lithiophilite (LiMnPO4): calculated and measured properties

Curie-Weiss temperature. Calculations give -55 K with r2SCAN+U. Measurements give -80 K (orthorhombic).

Density. Calculations give 3.366 g/cm³ with PBE, 3.46 g/cm³ with r2SCAN+U, 3.45 g/cm³ with HSE06 and 3.48 g/cm³ with r2SCAN. In the lab it is 3.34 g/cm³ (lithiophilite), 3.5 g/cm³ (lithiophilite), 3.4 g/cm³ (theoretical (crystallographic) density) and 3.44 g/cm³ (lithiophilite, olivine type, calculated from X-ray cell).

Néel temperature. Calculations give 30 K with r2SCAN+U. Measurements give 34.6 K, 35 K (orthorhombic), 34 K (olivine) and 34.85 K.